r²SCAN predicts that Rb2Ti(IO3)6 (R-3) has a phonon cutoff frequency of 851 cm-1, an average phonon frequency of 328 cm-1, a Debye temperature from the first moment of the phonon density of states of 629 K, a widest phononic band gap of 132 cm-1, a ZPVE of 61.0 meV atom⁻¹ and a constant-volume specific heat (Cv, 298 K) of 0.416 J g⁻¹ K⁻¹.